{"compound": "As2 Mg1 Si1", "space_group": "Pmc2₁, #26", "method": "DFT-r2SCAN", "calculated density [g cm⁻³]": 3.58, "cohesive energy (E_coh) [eV atom⁻¹]": 3.40}
{"compound": "Hf1 Pb1 Se4 Tl2", "space_group": "C2/c, #15", "method": "DFT-HSE06", "computed E_gap [eV]": 1.0}
{"compound": "KVF3", "space_group": "C2221", "method": "r2SCAN+U", "calculated density [g cm⁻³]": 3.33, "energy relative to the most stable decomposition products [meV per atom]": 47}
{"compound": "La1 Pb2 Rh2", "space_group": "P4/nmm, #129", "method": "DFT-r2SCAN", "computed E_gap [eV]": 0.0}